Calculated properties

formula & symmetry & system & theory & remark & result & experiment \\
\hline
KRb2YI6 & R-3, rhombohedral & - & LAK & - & hole mass (harmonic mean over directions) 0.919 m_e; energy of mixing from Rb3YI6 and K3YI6 in the R-3 structure -6.464 meV/atom & - \\
CaAg2Te2 & P-3m1 & - & MS2 & - & volume 26.7 Å³/atom & - \\
Ba2Sr2AsSbI2 & P2/m, monoclinic & - & r²SCAN+D3(BJ)-ATM & - & volume 40.9 Å³/atom & - \\
alpha-YC2 & - & under biaxial strain of +1% in the (001) plane & HISS & - & density of states within about 0.2 eV of the Fermi level 0.218 states/eV per atom; mean Fermi velocity 10.76 10⁵ m/s; energy relative to the unstrained cell 2.177 meV/atom; mean in-plane stress, positive in tension 2.559 GPa & - \\
Cs4H4TeSSe2 & Cm, monoclinic & - & r²SCAN+D3(BJ)-ATM+SOC & - & calculated band gap 2.97 eV & - \\
Ca2SeTe & P4/mmm, tetragonal & - & PBEsol & - & calculated smallest direct gap 1.503 eV & - \\
CoRh2Ni & I-4m2, tetragonal & - & r²SCAN & - & lowest optical phonon at the zone centre (negative if imaginary) 157.9 cm⁻¹ & - \\
NaLiSrBr4 & Cm & at 1 GPa & HSE06+BSE & - & refractive index at 589 nm with excitons 1.907 & - \\
Ti2W & I4/mmm, tetragonal & under biaxial strain of -3% in the (001) plane & PBEsol & - & volume 15.6 Å³/atom & - \\
Rb2InLuS4 & P2/m, monoclinic & - & PBEsol & - & lowest optical phonon at the zone centre (negative if imaginary) 56.36 cm⁻¹; mean electronic relative permittivity 5.570; long-wavelength refractive index (mean over directions) 2.360 & - \\
NaAgS & F-43m & - & HSEsol & - & calculated smallest direct gap 1.263 eV & - \\
pyrite-type SnO2 & - & [110], [001] shear strain component = +2.25% & LDA & without LO-TO splitting & highest zone-center phonon frequency 644 cm-1 & unstrained SnO2 (rutile, P42/mnm): highest zone-centre phonon 782 cm⁻¹ (single crystal, B2g) \\